PET-OMat-S+D3(BJ) (machine-learned potential) predicts that trigonal Mo2Se3Te (No. 164) (P-3m1 order with 6% unlike pairs) has an E_rel (reference: P3m1 ordering, 6% unlike pairs) of 1.198 meV/atom.